DFT results

r2SCAN+rVV10 with HSE06 band edges gives a W-on-Nb substitution (WNb) in K3NbSe4 (potassium niobium selenide) [No. 62] a transition level above valence band (+1/0) of 1.65 eV, a transition level below conduction band (+1/0) of 1.01 eV, a transition level above valence band (0/-1) of 2.40 eV and a transition level below conduction band (0/-1) of 0.25 eV. HSE06 hybrid DFT gives the (0001) face of Rb2PbCr2O8 (rubidium lead chromium oxide) [No. 166] (Rb-terminated, with 3 O beneath, from the bulk band edges) an electron affinity of 1.57 eV.